First-principles data

compound & space group & functional & remark & energy of mixing ΔE$_{mix}$ (reference states: Ga$_4$GeAs$_2$Se and Al$_4$GeAs$_2$Se, both in space group I$\bar{4}$2m) [meV/atom] \\
\hline
Al2Ga2GeAs2Se & C2 & LDA & doubtful: it includes the strain energy of another functional's geometry & 1.684 \\